| formula | symmetry | system | functional | N(E) within ~0.4 eV of E_F [states/eV per atom] |
|---|---|---|---|---|
| Y4PtAu3 | Pmm2, #25 | substitutional Zn impurity at the Au site (Zn_Au) (site 1 of 3), 1 out of 12 | SG4 | 0.700 |